First-principles data

Calculations on ordered TiTa0.5Nb0.5Si4 (space group No. 6) with WC (remark: doubtful: it includes the strain energy of another functional's geometry) yield a ΔH_mix relative to TiNbSi4 (P21/m) and TiTaSi4 (P21/m) of -0.427 meV atom⁻¹.